Cs<sub>3</sub>RbH<sub>4</sub>Se<sub>4</sub> (P1) by r2SCAN => hole effective mass (harmonic mean over directions) 1.031 m_0, modulus of rigidity (Hill average) 4.00 GPa, Hill Young's modulus E<sub>H</sub> 10.62 GPa, maximum zone-centre vibrational frequency of the computational cell 2368 cm⁻¹, mixing energy relative to CsHSe and RbHSe in the P-1 structure 3.711 meV per atom, Poisson's ratio (Hill) 0.328
ZrSn<sub>2</sub>S<sub>2</sub>Se<sub>4</sub> (P3m1) by HSE06+D3(BJ) => calculated E<sub>gap</sub> 1.13 eV
Zn<sub>3</sub>HfTi<sub>2</sub>N<sub>6</sub> (C2/m) by PBEsol => V/N 10.1 Å^3/atom
Si<sub>3</sub>Ge<sub>7</sub> (R3m), (0001) plane strained biaxially by -2% by PET-OMat-S (machine-learned potential) => V/N 22.0 Å^3/atom
rhombohedral LaGaO3 (R-3c), +1.2% uniaxial strain along [1-100] by B1WC => calculated E<sub>g</sub> (direct) 5.249 eV [measured: unstrained LaGaO3 (orthorhombic perovskite, Pnma): band gap 4.4 eV]
MgAl<sub>2</sub>Si<sub>2</sub> (P-3m1) by r2SCAN => N(E) within ~0.2 eV of E<sub>F</sub> 0.111 states/eV per atom, isotropically averaged Drude plasma energy 1.845 eV, free-carrier plasma energy in the ab plane 1.790 eV, c-axis Drude plasma frequency 1.949 eV, ρ<sub>0λ</sub> averaged over transport directions 64.45 10⁻¹⁶ Ω m², ρλ perpendicular to the c-axis 67.24 10⁻¹⁶ Ω m²
Cs<sub>3</sub>KAu<sub>2</sub>AsP (Pm) by DD-r2SCANH => calculated E<sub>gap</sub> 1.78 eV
L12 Al3Y (Pm-3m) by r2SCAN => room-temperature resistivity 8.1 micro-ohm cm
Li<sub>2</sub>GeTe<sub>3</sub> (Imm2) by LDA (remark: doubtful: it includes the strain energy of another functional's geometry) => formation energy from the elements -0.45 eV per atom
InAlPSb (R3m), uniaxial ε_[1-100] = +2.4%, ε<sub>⊥</sub> = 0 by HSE06 => E<sub>strain</sub> 5.374 meV per atom, applied uniaxial stress (σ > 0 for tension) 2.545 GPa
RhCu<sub>2</sub>Al<sub>4</sub> (Cmmm) by r2SCAN => V/N 14.2 Å^3/atom
PbGe<sub>2</sub>Si<sub>2</sub> (R3m), lattice fixed to that of SnGe<sub>2</sub>Si<sub>2</sub> by PBEsol => calculated E<sub>gap</sub> 0.00 eV